DFT results

Co5SiP2 [P3] | r2SCAN+rVV10 (remark: the magnetic order is undecided) | total magnetic moment per atom 0.06 μB/atom
hexagonal CoMn3Ru4 [#194] | r²SCAN | total magnetic moment per atom 0.00 μB/atom
SbI2Cl [P-1] | r2SCANh | total magnetic moment per atom 0.00 μB/atom
BiSc2O5 [Cc] | r2SCAN+rVV10 | total magnetic moment per atom 0.00 μB/atom